Simulation summary

Within GGA-PBEsol, rhombohedral Mg₂Pt₃Si (R3̄m, No. 166) is found to have a K0 of 167 GPa.
Cd4IBr7 (Pm) was studied in rVV10 (remark: doubtful: it relaxed to a cell whose proportions differ from the given one's by over 8%), where its K0 equals 22 GPa.
Ti4Pt2SiGe3 (Amm2) was studied in r²SCAN, where its K0 equals 165 GPa.
Within r²SCAN, rhombohedral AsP₃ (R3, No. 146) is found to have a K0 of 44 GPa.
rhombohedral CuRh₅Al₉ (R3, No. 146) was studied in PET-OMat-S (machine-learned potential), where its K0 equals 133 GPa.
hexagonal SrCd₆Zn₃Ag (P6̄m2, No. 187) was studied in r²SCAN, where its K0 equals 58 GPa.
Within PET-OMat-S (machine-learned potential), cubic ZrCu₄Al (F4̄3m, No. 216) is found to have a K0 of 130 GPa.
Within HSE06, RhNiGe (F-43m) is found to have a K0 of 188 GPa.